Simulation summary

Compound, Symmetry, System, Functional, Remark, Defect formation energy [eV]
Mg3RhAl3Si2, P31m, "neutral Mg_Al, 54-atom supercell, referenced to the pure elements", SCAN, doubtful: it includes the strain energy of another functional's geometry, 0.59
ZrGaAl2, I4/mmm, "neutral Ga_Al, 36-atom supercell, referenced to the pure elements", DFT-r2SCAN, -, -0.01
Sc4PdCu2Ga, R-3m, "neutral Cu_Pd, 32-atom supercell, referenced to the pure elements", DFT-PBEsol, -, 1.31
LaCu2BiO2Te2, P4mm, "neutral Va_Te (site 2 of 2), 32-atom supercell, referenced to the pure elements", DFT-PBEsol, -, 2.42